DFT results

Formula, Symmetry, System, Functional, Remark, Result, lab value
trigonal ordered Na0.5Li0.5SiC2, "P3m1, No. 156", -, r²SCAN+rVV10, -, calculated Kane energy at the minimum direct band gap 5.48 eV, -
BaSn2, P-3m1, -, r²SCAN, -, theoretical density 5.77 g/cm³; energy relative to competing phases -51 meV atom⁻¹; cohesive energy (E_coh) 3.55 eV atom⁻¹; N(EF) 0.04 per eV per atom, -
rhombohedral Bi2MgO3(TeO3), "R3, No. 146", -, r²SCAN, -, net magnetization 0.00 μ_B/atom, -
RbBH4, Pnma, -, r²SCAN, -, calculated bandgap 6.41 eV, -
rhombohedral AgTi3S6, "R-3, No. 148", -, r²SCAN+rVV10, -, "ħω_p (largest principal component) 2.66 eV; ħω_p,max − ħω_p,min 1.40 eV", -
rhombohedral KYO2, "R-3m, No. 166", -, r²SCAN+rVV10, -, atomic volume 15.8 A^3/atom, -
trigonal TbSiBO5, "P31, No. 144", -, r²SCAN, without LO-TO splitting, highest phonon wavenumber at q = 0 (without LO–TO splitting) 1166 cm-1, -
ThTaN3, Imma, -, r²SCAN, -, atomic volume 13.1 A^3/atom, -
TlCu2TaS4, Ama2, -, HSE, -, calculated minimum direct band gap 2.56 eV, -
orthorhombic Na3PO4, "Cmcm, No. 63", -, r²SCAN, -, high-frequency dielectric constant 2.14, -
Ba4Sb4I3, I4/mmm, -, optB86b-vdW, -, atomic volume 37.6 A^3/atom, -
monoclinic CaBeB2O5, "P21/c, No. 14", temperature: 300, Boltzmann equation in r²SCAN, -, "average lattice thermal conductivity at 300 K from the Boltzmann transport equation with r2SCAN 3.73 W/(m·K); lowest directional κL at 300 K (r2SCAN) 2.20 W/(m·K); maximum-to-minimum directional phonon thermal conductivity ratio at 300 K from the r²SCAN functional 2.4; mean fractional phonon linewidth ⟨Γ/ω⟩ at T = 300 K from r²SCAN 1.7 %; off-diagonal fraction κOD/κL at 300 K (BTE, r2SCAN) 14 %", -
rhombohedral KLuSe2, "R-3m, No. 166", -, "a calculation of effective masses (r²SCAN on HSE06's structure, without spin-orbit coupling)", -, hole effective mass in the lightest direction 0.49 m_e; hole effective mass in the heaviest direction 3.73 m_e; splitting between the top two valence bands at the VBM 0.00 eV; minimum CB to CB+1 separation ΔE_min around the CBM 2.22 eV; closest approach in energy of the top valence band to the next lower band around the VBM 0.00 eV; average effective mass of the heavier carrier (r2SCAN) 0.68 m_e, -
Cs2TeO3, P321, -, HSE, -, calculated minimum direct band gap 4.86 eV, -
monoclinic CsPdBr3, "C2/m, No. 12", -, the Bethe-Salpeter equation (on r²SCAN's bands), -, S1 exciton binding energy (BSE) 1.386 eV; energy offset ΔE of the lowest optically bright exciton from the lowest singlet state 875 meV; first bright exciton's total oscillator strength 0.20 per nm³; oscillator strength of the first bright exciton along its strongest polarization direction 0.6 per nm³; exciton singlet–triplet splitting 511.9 meV, -
trigonal In6Te5Se4, "P31m, No. 157", -, GGA-PBE, -, "minimum directional electron effective mass 0.11 m_e; heaviest principal electron mass 0.16 m_e; electron DOS mass 0.12 m_e; energy of the next band above the CBM at the same k-point, relative to the CBM 1.20 eV; minimum CB to CB+1 separation ΔE_min around the CBM 1.07 eV; hole effective mass in the lightest direction 1.00 m_e", -
NdTaO4, P21, -, r²SCAN, 4f moments left out, net magnetization 0.00 μ_B/atom, -
AgCuSe2, P-4m2, -, linear response in PBEsol, -, dimensionless e-ph coupling constant 0.64, -
spinel LiZnNbO4, -, -, "at 0 K, r²SCAN", -, largest component of the clamped Pockels tensor 0.46 pm/V; clamped (n³r)_max 4.0 pm/V; max. n³r^S/ε (ε parallel to the field) 0.28 pm/V, -
hexagonal NaNbTe2, "P63/mmc, No. 194", "temperature: 600, bands: hse06, doping: 20", "Boltzmann transport at a constant relaxation time (r²SCAN's bands fitted to HSE06's, with spin-orbit coupling)", -, "CRTA Seebeck coefficient α at a p-type carrier density of 10²⁰ cm⁻³ and 600 K 195 uV/K; conductivity effective mass at a hole concentration of 10²⁰ cm⁻³ and 600 K 0.63 m_e; complexity factor Nv*K* at a hole doping level of 10²⁰ cm⁻³ and T = 600 K 2.0; p-type power factor maximised over carrier concentration at 600 K for a 10 fs scattering time 17.8 μW/(cm K²); (S²σ)_max for hole doping along the highest-PF axis (CRTA, τ = 10 fs, T = 600 K) 23.7 μW/(cm K²); thermoelectric power factor (PF) anisotropy ratio, best/worst axis, with hole doping optimised for the best axis (T = 600 K) 3.8", -
4H-SnS2, P63mc, -, r²SCAN+rVV10, -, electron band mass 0.42 m_e, -
BiB3S6, P21/c, -, r²SCAN+rVV10, without LO-TO splitting, highest phonon wavenumber at q = 0 (without LO–TO splitting) 985 cm-1, -
YNiSb, F-43m, -, HSE, -, calculated minimum direct band gap 1.53 eV; calculated Eg^SOC 0.39 eV, -
orthorhombic K2Se3, "Immm, No. 71", -, HSE, -, calculated minimum direct band gap 1.43 eV, -
rhombohedral BaPb(BO3)2, "R-3, No. 148", -, r²SCAN, -, atomic volume 13.7 A^3/atom, -
Ca2MgF6, P312, -, r²SCAN, -, atomic volume 13.9 A^3/atom, -
trigonal Sr2LaN2, "P-3m1, No. 164", -, r²SCAN+rVV10, -, net magnetization 0.00 μ_B/atom, -
hexagonal YbAuHg, "P-62m, No. 189", -, the free ion's multiplets, -, free-ion μ_eff of the f ion at 300 K 0.00 Bohr magnetons, -
orthorhombic perovskite LaGaO3, -, -, r²SCAN, -, hole effective mass in the heaviest direction 2.34 m_e; splitting between the top two valence bands at the VBM 0.00 eV; minimum CB to CB+1 separation ΔE_min around the CBM 0.50 eV; closest approach in energy of the top valence band to the next lower band around the VBM 0.00 eV; energy separation between the CBM and the opposite-spin conduction band edge 0.00 eV; absolute VBM offset between spin channels 0.00 eV, -
β-ZrNCl, -, temperature: 300, Boltzmann equation in r²SCAN+rVV10, -, average lattice thermal conductivity at 300 K from the Boltzmann transport equation with r2SCAN 14.00 W/(m·K), -
tetragonal NaAlO2, "P4/nmm, No. 129", -, "r²SCAN, of the electrons alone", -, index of refraction 1.603; double refraction 0.052, NaAlO2 (Pna21): refractive index 1.566 (at 589 nm)
Si2Cl3F, Cm, -, "r²SCAN+rVV10 with independent particles and HSE06's gap, at long wavelengths", -, long-wavelength birefringence in the independent-particle approximation 0.249; static refractive index in the independent-particle approximation 1.82, -